Calculated properties

| Formula | Space group | System | Functional | Result | measured |
|---|---|---|---|---|---|
| MnTlCl3 | R-3c, #167 | - | r²SCAN+U | net moment 0.00 μB/atom | - |
| HBr2 | P-1, #2 | - | HSE06+D3 | volume 25.7 Å³/atom | - |
| Fe2ScB2 | I4/mmm, #139 | spin-restricted | DFT (r2SCAN) | bulk modulus 193 GPa | - |
| InPt2Y2 | C2/c, #15 | spin-restricted | DFT (r2SCAN) | volume 21.9 Å³/atom | - |
| LiLuO2 | P2/m | - | hybrid DFT (HSE06) | computed least direct gap 5.67 eV; density 7.05 g/cm³; energy above competing phases 90 meV/atom | - |
| BiZnSrH | P63mc, #186 | - | DFT (r2SCAN) | volume 22.9 Å³/atom | - |
| Na2SrSbH | P4/mbm | - | hybrid DFT (HSE06) | energy of formation -0.65 eV/atom | - |
| Tl2SiSe3 | P-1, #2 | - | hybrid DFT (HSE06) | computed band gap 2.04 eV | Tl2SiSe3 (phase not stated): band gap = 2.1 eV |